orthorhombic YLuInF₇ (Amm2, #38); HISS; theoretical bandgap: 5.5 eV
rhombohedral CaCu₄P₂ (R3̄m, #166); MACE-MPA-0 (machine-learned potential); average volume per atom: 15 Å³ per atom
triclinic LiZnBO₃ (P1̄, #2); r²SCAN; formation enthalpy: -2.3 eV per atom
β-dialuminium titanium pentaoxide (Cmcm, #63), +0.75% biaxial strain in the (100) plane; DD-r2SCANH; theoretical Eg^dir: 6.196 eV